First-principles data

At the HSE06 level, the Fe(Si) defect in 3C-carborundum (3C polytype, charge +1, spin 1/2, about D2d symmetry, nucleus: Si with 4 C at 1.88 to 1.91 Å, 3.1 Å from the atom with the most spin, mean of 8 alike) (remark: the ground state is unsure; may be spin-contaminated; the isotropic part lacks core polarization) shows a Fermi-contact hyperfine coupling a for silicon-29 of -11.5 MHz and a ²⁹Si anisotropic HFCC A_aniso (A∥ = A_iso + 2A_aniso) of -0.79 MHz.

According to r2SCAN on HSE06 geometries, the Pt(Si)–Sn(Si) pair in elemental silicon (Si) (charge +1, spin 1/2, about Cs symmetry, nucleus: Si with 4 Si at 2.35 Å, 3.76 Å from the atom with the most spin, mean of 2 alike) (remark: the isotropic part lacks core polarization) has a Fermi-contact hyperfine coupling a for silicon-29 of -19.6 MHz and a ²⁹Si anisotropic HFCC A_aniso (A∥ = A_iso + 2A_aniso) of -4.04 MHz.

According to HSE06, O on N's site next to Si on N's site in beta-Si3N4 (space group P63/m) (charge -1, spin 1/2, on the N site with 3 Si at a mean 1.74 Å and the N site with 3 Si at a mean 1.74 Å, about C1 symmetry, nucleus: Si with 3 N at 1.74 to 1.78 Å and 1 Si at 2.19 Å, 4.72 Å from the atom with the most spin) (remark: the isotropic part lacks core polarization) has a Fermi-contact hyperfine coupling a for silicon-29 of -244 MHz and a ²⁹Si anisotropic HFCC A_aniso (A∥ = A_iso + 2A_aniso) of -15.8 MHz.

At the DD-PBE0 on HSE06 geometries level, Ta on Si's site in zinc-blende SiGe (space group F-43m) (an ordered alloy, charge 0, spin 1/2, about D2d symmetry, nucleus: Si with 4 Ge at 2.39 to 2.40 Å, 7.87 Å from the atom with the most spin, mean of 8 alike) (remark: the isotropic part lacks core polarization) shows a Fermi-contact hyperfine coupling a for silicon-29 of -2.31 MHz and a ²⁹Si anisotropic HFCC A_aniso (A∥ = A_iso + 2A_aniso) of 0.11 MHz.